First-principles data

## C-covered C54-TiSi2(111) surface with Si termination (atomic C adlayer), slab area 1.36 × 10⁻¹⁴ cm² per cell
optB88-vdW//rev-vdW-DF2 results
remark: not checked against measurements; the surface itself rearranges; at best metastable in rev-vdW-DF2; lies above a mixture of thinner and denser layers in rev-vdW-DF2
ΔEf per adsorbate at 11.0 nm^-2 vs. CH4(g) and H2(g), mean: 2.00 eV

## an adlayer of Me-amd on Ru(10-15), 1.69 nm² cell, Me-amd: N,N'-dimethylacetamidinate
rev-vdW-DF2 results
remark: not checked against measurements
average formation energy ΔE_form per adsorbed species at 0.6 adsorbates/nm², with gaseous CH4, NH3 and H2 as references: 1.91 eV
average formation energy ΔE_form per adsorbed species at 1.2 adsorbates/nm², with gaseous CH4, NH3 and H2 as references: 2.13 eV
average formation energy ΔE_form per adsorbed species at 1.8 adsorbates/nm², with gaseous CH4, NH3 and H2 as references: 2.23 eV
average formation energy ΔE_form per adsorbed species at 2.4 adsorbates/nm², with gaseous CH4, NH3 and H2 as references: 2.32 eV
average formation energy ΔE_form per adsorbed species at 3.0 adsorbates/nm², with gaseous CH4, NH3 and H2 as references: 2.47 eV
average formation energy ΔE_form per adsorbed species at 3.5 adsorbates/nm², with gaseous CH4, NH3 and H2 as references: 2.69 eV

## Ir(111) slab with a SiCl adsorbate layer, slab area 1.03 × 10⁻¹⁴ cm² per cell
r2SCAN+rVV10//rev-vdW-DF2 results
average formation energy ΔE_form per adsorbed species at 1.0 adsorbates/nm², with gaseous SiH4, HCl and H2 as references: -3.35 eV
average formation energy ΔE_form per adsorbed species at 1.9 adsorbates/nm², with gaseous SiH4, HCl and H2 as references: -3.32 eV
average formation energy ΔE_form per adsorbed species at 2.9 adsorbates/nm², with gaseous SiH4, HCl and H2 as references: -3.29 eV
average formation energy ΔE_form per adsorbed species at 3.9 adsorbates/nm², with gaseous SiH4, HCl and H2 as references: -3.27 eV
average formation energy ΔE_form per adsorbed species at 4.8 adsorbates/nm², with gaseous SiH4, HCl and H2 as references: -3.23 eV
average formation energy ΔE_form per adsorbed species at 6.8 adsorbates/nm², with gaseous SiH4, HCl and H2 as references: -3.15 eV

## adlayer of CoCp on Si-terminated CoSi2(111), slab area 1.49 × 10⁻¹⁴ cm² per cell
RPBE//rev-vdW-DF2 results
remark: not checked against measurements
E_f per adsorbate at 0.7 nm⁻² (average, referenced to Co(s), CH4(g) and H2(g)): 5.30 eV
E_f per adsorbate at 1.3 nm⁻² (average, referenced to Co(s), CH4(g) and H2(g)): 5.40 eV
E_f per adsorbate at 2.0 nm⁻² (average, referenced to Co(s), CH4(g) and H2(g)): 5.51 eV
E_f per adsorbate at 2.7 nm⁻² (average, referenced to Co(s), CH4(g) and H2(g)): 5.66 eV
E_f per adsorbate at 3.4 nm⁻² (average, referenced to Co(s), CH4(g) and H2(g)): 6.37 eV
E_f per adsorbate at 4.0 nm⁻² (average, referenced to Co(s), CH4(g) and H2(g)): 6.81 eV

## CHC/MoSi2(110) adlayer (tetragonal, Mo/Si-terminated substrate), slab area 1.25 × 10⁻¹⁴ cm² per cell
r2SCAN+rVV10//rev-vdW-DF2 results
remark: not checked against measurements
ΔEf per adsorbate at 0.8 nm^-2 vs. CH4(g) and H2(g), mean: 2.93 eV
ΔEf per adsorbate at 3.2 nm^-2 vs. CH4(g) and H2(g), mean: 3.22 eV

## atomic H adsorbed on Si-terminated RhSi(011) (MnP structure type, axes b < a < c), slab area 1.58 × 10⁻¹⁴ cm² per cell
rev-vdW-DF2 results
remark: not checked against measurements; at best metastable in rev-vdW-DF2
mean formation energy per adsorbate at 20.2 per nm², against H2(g): -0.08 eV

## adlayer of ScCp on Al/Sc-terminated Al3Sc(111), slab area 2.03 × 10⁻¹⁴ cm² per cell
optB88-vdW//rev-vdW-DF2 results
remark: not checked against measurements
E_f per adsorbate at 3.4 nm⁻² (average, referenced to Sc(s), CH4(g) and H2(g)): 3.48 eV
E_f per adsorbate at 3.9 nm⁻² (average, referenced to Sc(s), CH4(g) and H2(g)): 3.58 eV
E_f per adsorbate at 4.4 nm⁻² (average, referenced to Sc(s), CH4(g) and H2(g)): 3.66 eV

## Ni(111) slab with a HCOO adsorbate layer, slab area 0.85 × 10⁻¹⁴ cm² per cell
RPBE//rev-vdW-DF2 results
remark: not checked against measurements; a forced packing, past saturation
average formation energy ΔE_form per adsorbed species at 10.6 adsorbates/nm², with gaseous H2O, CH4 and H2 as references: 3.12 eV

## layer of H adatoms on the (111) surface of Mo, slab area 1.2 × 10⁻¹⁴ cm² per cell
optB88-vdW//rev-vdW-DF2 results
remark: at best metastable in rev-vdW-DF2
mean formation energy per adsorbate at 23.3 per nm², against H2(g): -0.30 eV

## an adlayer of SiCl on Ru/Si-terminated CsCl-type RuSi(110), 0.97 nm² cell
RPBE//rev-vdW-DF2 results
remark: not checked against measurements; the surface itself rearranges
average formation energy ΔE_form per adsorbed species at 12.3 adsorbates/nm², with gaseous SiH4, HCl and H2 as references: 0.25 eV

## adlayer of RhCp on Rh(211), slab area 1.78 × 10⁻¹⁴ cm² per cell
rev-vdW-DF2 results
remark: not checked against measurements
E_f per adsorbate at 0.6 nm⁻² (average, referenced to Rh(s), CH4(g) and H2(g)): 4.09 eV
E_f per adsorbate at 1.1 nm⁻² (average, referenced to Rh(s), CH4(g) and H2(g)): 3.97 eV
E_f per adsorbate at 1.7 nm⁻² (average, referenced to Rh(s), CH4(g) and H2(g)): 4.11 eV
E_f per adsorbate at 2.2 nm⁻² (average, referenced to Rh(s), CH4(g) and H2(g)): 4.14 eV
E_f per adsorbate at 2.8 nm⁻² (average, referenced to Rh(s), CH4(g) and H2(g)): 4.25 eV
E_f per adsorbate at 3.4 nm⁻² (average, referenced to Rh(s), CH4(g) and H2(g)): 4.40 eV

## layer of adsorbed CHC on Ni/Si-terminated NiSi(010) (lattice parameters b < a < c), slab area 1.16 × 10⁻¹⁴ cm² per cell
rev-vdW-DF2 results
remark: not checked against measurements; the surface itself rearranges; at best metastable in rev-vdW-DF2
ΔEf per adsorbate at 11.3 nm^-2 vs. CH4(g) and H2(g), mean: 3.67 eV

## layer of adsorbed CH3C on β-Mo2N(001) with mixed Mo/N termination, slab area 1.08 × 10⁻¹⁴ cm² per cell
optB88-vdW//rev-vdW-DF2 results
remark: not checked against measurements; a forced packing, past saturation
ΔEf per adsorbate at 10.2 nm^-2 vs. CH4(g) and H2(g), mean: 2.27 eV

## an adlayer of SiH3 on Si-terminated IrSi(011) (axes b < a < c), 1.57 nm² cell
RPBE//rev-vdW-DF2 results
remark: not checked against measurements
ΔEf per adsorbate at 2.5 nm^-2 vs. SiH4(g) and H2(g), mean: -0.87 eV
ΔEf per adsorbate at 3.8 nm^-2 vs. SiH4(g) and H2(g), mean: -0.74 eV
ΔEf per adsorbate at 5.1 nm^-2 vs. SiH4(g) and H2(g), mean: -0.65 eV
ΔEf per adsorbate at 7.6 nm^-2 vs. SiH4(g) and H2(g), mean: -0.25 eV
ΔEf per adsorbate at 8.9 nm^-2 vs. SiH4(g) and H2(g), mean: -0.04 eV
ΔEf per adsorbate at 10.2 nm^-2 vs. SiH4(g) and H2(g), mean: 0.14 eV

## CoAl(110) (Al/Co termination) with a cyclopentadienyl adlayer, slab area 1.6 × 10⁻¹⁴ cm² per cell
RPBE//rev-vdW-DF2 results
remark: not checked against measurements; lies above a mixture of thinner and denser layers in rev-vdW-DF2
ΔEf per adsorbate at 3.8 nm^-2 vs. CH4(g) and H2(g), mean: 6.99 eV

## CH3O(ads) layer on ScSi(010) (Sc/Si-term., c < a < b), slab area 1.16 × 10⁻¹⁴ cm² per cell
RPBE//rev-vdW-DF2 results
remark: not checked against measurements; the surface itself rearranges; the program warned about an electronic state
average formation energy ΔE_form per adsorbed species at 7.7 adsorbates/nm², with gaseous CH4, H2O and H2 as references: 0.18 eV
average formation energy ΔE_form per adsorbed species at 8.6 adsorbates/nm², with gaseous CH4, H2O and H2 as references: 0.29 eV